We ran rev-vdW-DF2 on r2SCAN+rVV10 geometries on one rhenium atom on free-standing graphene with a six-atom hole (one ring) whose 6 rim atoms are replaced by oxygen (remark: the same calculation in r2SCAN+rVV10 missed its lab check; a lower state that displaces an atom of the sheet isn't counted) and found that its energy of the most strongly bound site measured from the adatom state on the pristine sheet is -2.12 eV.